At the SOGGA level, the (010) surface of Cu$_{6}$NiPt [C2/m, no. 12] (3.6 Å thick) (remark: doubtful: it includes the strain energy of another functional's geometry) shows a surface energy γ of 2.09 J m⁻².
At the PET-OMAD-S (machine-learned potential) level, the (110) surface of RhIr$_{4}$ [I4/m, no. 87] (12.8 Å thick) shows a surface energy γ of 3.39 J m⁻².
According to MACE-MPA-0 (machine-learned potential), the (110) surface of NiSc [Pm$\bar{3}$m, no. 221] (13.3 Å thick) has a surface energy γ of 1.13 J m⁻².
According to BEEF-vdW, the (110) surface of Ta$_{2}$Cr$_{2}$C$_{3}$ [C2/m, no. 12] (8.6 Å thick) (remark: doubtful: it includes the strain energy of another functional's geometry) has a surface energy γ of 3.20 J m⁻².
At the MACE-MPA-0 (machine-learned potential) level, the (110) surface of Nb4Mn5Al [P4/mmm] (4.3 Å film) shows a surface energy γ of 1.88 J m⁻².
According to HSE06, the (110) surface of BSi2As [I-42d] (3.6 Å film) (remark: doubtful: it includes the strain energy of another functional's geometry) has a surface energy γ of 1.27 J m⁻².
According to r2SCAN, the (10-10) surface of CoPtCu4 [P-3m1] (4.5 Å film) has a surface energy γ of 1.85 J m⁻².
At the MACE-MPA-0 (machine-learned potential) level, the (100) surface of Zn$_{3}$Zr$_{2}$ [P4/mbm, no. 127] (12.9 Å thick) shows a surface energy γ of 1.61 J m⁻².
At the HSE06 level, the (100) surface of Mg$_{2}$C$_{3}$ [C2/m, no. 12] (4.7 Å thick) shows a surface energy γ of 1.34 J m⁻².
At the r2SCAN level, the (101) surface of RhNb [P4/mmm, no. 123] (9.1 Å thick) shows a surface energy γ of 2.36 J m⁻².
According to MS0, the (10$\bar{1}$0) surface of Al$_{4}$CuNi [P$\bar{3}$m1, no. 164] (9.8 Å thick) (remark: doubtful: it includes the strain energy of another functional's geometry) has a surface energy γ of 1.13 J m⁻².
According to LDA, the (110) surface of InZnPd$_{2}$ [Fm$\bar{3}$m, no. 225] (6.7 Å thick) has a surface energy γ of 1.23 J m⁻².